Calculated properties

| formula | system | theory | remark | axial hyperfine parameter b for ¹⁸³W (with A∥ = a + 2b) [MHz] |
|---|---|---|---|---|
| β-CSi | substitutional W impurity at the Si site, 3C polytype, charge +1, spin 1/2, about D2d symmetry, nucleus: W with 4 C at 1.99 Å, part of the defect and with the most spin | r2SCAN on HSE06 geometries | transition-metal guests' couplings missed their lab check; the orbital term is left out, and may be large; the isotropic part lacks core polarization; in a test radical the isotropic part was over 25% off the all-electron value | -20.6 |